First-principles data

[r2SCAN+rVV10] atomic N adsorbed on Ge(100)-(2×1), with one H on each dimer atom, areal density of adsorbates: 0.78 nm⁻² (remark: at best metastable, as a reacted form is lower in r2SCAN+rVV10; a bond of the surface opens): shortest interfacial N-Ge bond, adsorbate N to substrate Ge = 1.82 Å